Calculated properties

We ran r2SCAN on Zr₃Mn₃BAs₂ in P6̄2m and found that its ΔH_f is -0.76 eV atom⁻¹. When Rh₂NiGe in Fm3̄m is calculated with r2SCAN, the ΔH_f is -0.32 eV atom⁻¹. We ran r2SCAN on PdAuSn2 in Pnnm and found that its ΔH_f is -0.32 eV atom⁻¹. We ran r2SCAN on BaCdSiS₄ in Ama2 and found that its ΔH_f is -1.36 eV atom⁻¹. We ran r2SCAN on NdPtSi in I41md and found that its ΔH_f is -1.24 eV atom⁻¹. When LaCuTe₂ in Pnma is calculated with r2SCAN, the ΔH_f is -1.14 eV atom⁻¹. We ran r²SCAN+rVV10 on NaGaI₂ in Cmcm and found that its ΔH_f is -0.86 eV atom⁻¹. We ran r2SCAN on titanium diphosphide in Pnma and found that its ΔH_f is -0.88 eV atom⁻¹. We ran r2SCAN on InRhV₂O₈ in Pmma and found that its ΔH_f is -2.06 eV atom⁻¹. We ran r²SCAN+rVV10 on Pd₂Ag₃Au₄ in C2/m and found that its ΔH_f is -0.08 eV atom⁻¹. When MgGeTeO₆ in P3̄1c is calculated with r²SCAN+rVV10, the ΔH_f is -1.86 eV atom⁻¹. When Cs₃ScV₂O₈ in P3̄m1 is calculated with r2SCAN, the ΔH_f is -2.76 eV atom⁻¹. We ran r2SCAN on sodium orthotitanate in P1̄ and found that its ΔH_f is -2.31 eV atom⁻¹. We ran r2SCAN on Sc2Pt in P-62m and found that its ΔH_f is -1.00 eV atom⁻¹. We ran r2SCAN on BaYF₅ in C2/c and found that its ΔH_f is -4.38 eV atom⁻¹. When Pt4Cd4Si in Cmmm is calculated with r2SCAN, the ΔH_f is -0.39 eV atom⁻¹. We ran r²SCAN+rVV10 on PbThF₈ in P2₁2₁2 and found that its ΔH_f is -3.27 eV atom⁻¹. We ran PBEsol on Rh2InGe in Pmmn and found that its ΔH_f is -0.45 eV atom⁻¹. We ran r2SCAN on CaMgNi in P6̄2m and found that its ΔH_f is -0.06 eV atom⁻¹. We ran r²SCAN+rVV10 on SiSeS in I2₁2₁2₁ and found that its ΔH_f is -0.62 eV atom⁻¹. When HfHgB in P3̄m1 is calculated with r2SCAN, the ΔH_f is -0.58 eV atom⁻¹. When TlGaF6 in R-3 is calculated with optB86b-vdW, the ΔH_f is -2.27 eV atom⁻¹. We ran r2SCAN on Ir₄In₃GaB₂ in Cm and found that its ΔH_f is -0.28 eV atom⁻¹. We ran PBE on AcThN2 in R-3m and found that its ΔH_f is -1.34 eV atom⁻¹. We ran r2SCAN on NaHf₄Sn₂Si in I4/mcm (spin polarisation off) and found that its ΔH_f is -0.43 eV atom⁻¹. When EuTl₂As₂ in R3̄m is calculated with r²SCAN+rVV10, the ΔH_f is -0.54 eV atom⁻¹. We ran HSE06+D3 on indium tellurate in P321 and found that its ΔH_f is -1.48 eV atom⁻¹. When Y2ThTe3 in Immm is calculated with r²SCAN+rVV10, the ΔH_f is -1.40 eV atom⁻¹. When Pd₂ZrSn in Fm3̄m is calculated with r2SCAN, the ΔH_f is -0.75 eV atom⁻¹. We ran r2SCAN on potassium yttrium tetrafluoride in P4/mmm and found that its ΔH_f is -4.00 eV atom⁻¹. We ran r²SCAN+rVV10 on BaPdBiH in P3m1 and found that its ΔH_f is -0.63 eV atom⁻¹. When SrY₄S₅ in I4/mmm is calculated with r2SCAN, the ΔH_f is -2.26 eV atom⁻¹.